amorphous InGaZnO4 of low density (5.24 g/cm³), Zn atom (bonded to 4 O; 2.80 Å from the defect) at interstitial H (charge +1; as a hydroxyl; nearest metals Ga at 2.4 Å, Ga at 2.5 Å, Ga at 2.5 Å, Ga at 2.6 Å and Zn at 2.8 Å) / HSE06 on r2SCAN geometries (remark: such values missed their lab check; a learned potential made the glass) / zinc-67 quadrupolar coupling C_Q: 49.3 MHz